CuAu-type In0.5Ga0.5As, nearest-neighbor Si_In–V_In pair, In and Ga in alternate (001) planes (the real alloy is mostly random), charge -2, atom: As with 1 Si at 2.39 Å and 2 Ga at 2.51 to 2.52 Å, 2.4 Å from the defect
functional: r2SCAN ΔSCF
remark: such values missed their lab check; one k-point can split like atoms by about 0.3 eV
binding-energy shift of the As 3d photoemission peak from its position in the defect-free material: -0.50 eV
initial-state As 3d binding-energy shift with respect to the pristine crystal: -0.53 eV
final-state term of the As 3d CLS (referenced to the defect-free bulk): 0.03 eV